DFT results

## decomposition of surface-bound CH into carbon and H adatoms on Rh(111)
harmonic transition-state theory on RPBE//rev-vdW-DF2 results
log10(k_f/s⁻¹) at 200 °C: 2.7
log10(k_f/s⁻¹) at 300 °C: 4.5
log10(k_f/s⁻¹) at 400 °C: 5.9
log10(k_rev/s⁻¹) at 300 °C, per site at unit coverages: 7.0

## the reaction CH3CH2OH* → CH3CH2O* + H* on Ru(0001) precovered with 1.3 PhEt per nm², 1.59 nm² cell, PhEt: ethylbenzene
harmonic transition-state theory on rev-vdW-DF2 results
remark: this method missed its lab check on clean surfaces' barriers
log10(k_f/s⁻¹) at 200 °C: 7.8
log10(k_f/s⁻¹) at 300 °C: 8.8
log10(k_f/s⁻¹) at 400 °C: 9.4
log10(k_rev/s⁻¹) at 300 °C, per site at unit coverages: 2.3

## decomposition of adsorbed Al(CH3)Br to adsorbed AlBr and adsorbed CH3 on the Mo(111) surface
harmonic transition-state theory on optB88-vdW//rev-vdW-DF2 results
remark: the same calculation in rev-vdW-DF2 missed its lab check on barriers
log10(k_f/s⁻¹) at 200 °C: 9.7
log10(k_f/s⁻¹) at 300 °C: 10.4
log10(k_f/s⁻¹) at 400 °C: 10.8
log10(k_rev/s⁻¹) at 300 °C, per site at unit coverages: 9.7

## the reaction cyclo[CH(O)CHCHCHCH]* + O* → cyclo[CCHCH(O)CHCH]* + OH* on Ir(211)
harmonic transition-state theory on optB88-vdW//rev-vdW-DF2 results
remark: the same calculation in rev-vdW-DF2 missed its lab check on barriers; a much lower path may exist
log10(k_f/s⁻¹) at 200 °C, per site at unit coverages: -8.6
log10(k_f/s⁻¹) at 300 °C, per site at unit coverages: -4.8
log10(k_f/s⁻¹) at 400 °C, per site at unit coverages: -2.2
log10(k_rev/s⁻¹) at 300 °C, per site at unit coverages: 1.1

## CuCl* + * → Cu* + Cl* on Cu(111), with * a surface site
harmonic transition-state theory on r²SCAN+rVV10//rev-vdW-DF2 results
remark: the same calculation in rev-vdW-DF2 missed its lab check on barriers; it probably has a faster way to split
log10(k_f/s⁻¹) at 200 °C: 10.4
log10(k_f/s⁻¹) at 300 °C: 10.8
log10(k_f/s⁻¹) at 400 °C: 11.0
log10(k_rev/s⁻¹) at 300 °C, per site at unit coverages: 11.2
base-10 logarithm of the reactive sticking coefficient at 300 °C: 0.0

## *ScBr3 → *ScBr2 + *Br on the Al/Sc-terminated Al3Sc(111) facet
harmonic transition-state theory on r²SCAN+rVV10//rev-vdW-DF2 results
remark: the same calculation in rev-vdW-DF2 missed its lab check on barriers
log10(k_f/s⁻¹) at 200 °C: 3.3
log10(k_f/s⁻¹) at 300 °C: 4.9
log10(k_f/s⁻¹) at 400 °C: 6.0
log10(k_rev/s⁻¹) at 300 °C, per site at unit coverages: 10.6
base-10 logarithm of the reactive sticking coefficient at 300 °C: 0.0

## reaction Si3H8* → SiH3SiH2* + SiH3* on Si-terminated C54-TiSi2(111) precovered with 10.3 Cl per nm², surface cell area 1.36 nm²
harmonic transition-state theory on r²SCAN+rVV10//rev-vdW-DF2 results
remark: the same calculation in rev-vdW-DF2 missed its lab check on clean surfaces' barriers; the surface itself rearranges; the layer rearranges into a lower form than its reference; an adsorbed state may be short-lived; it may split as it lands; the layer has a lower arrangement that the search missed; the saddle has no imaginary mode on a rigid slab; counts from the reactant's rearranged layer; the top may be too high, as its layer is in a higher form than the reactant's; may include a further rebuilding of the surface
log10(k_f/s⁻¹) at 200 °C: -18.0
log10(k_f/s⁻¹) at 300 °C: -13.1
log10(k_f/s⁻¹) at 400 °C: -9.6

## elementary step SiH3SiH2SiH2* + * → SiH3SiH2* + SiH2* on tetragonal MoSi2(112) with Si termination
harmonic transition-state theory on rev-vdW-DF2 results
remark: this method missed its lab check on barriers
log10(k_f/s⁻¹) at 200 °C: 6.3
log10(k_f/s⁻¹) at 300 °C: 7.4
log10(k_f/s⁻¹) at 400 °C: 8.2
log10(k_rev/s⁻¹) at 300 °C, per site at unit coverages: 3.0